DFT results

crystal; space group; functional; mean first-shell distance at the P site [Å]
Pb₃Si₃P₈; #6; DFT (PBE); 2.373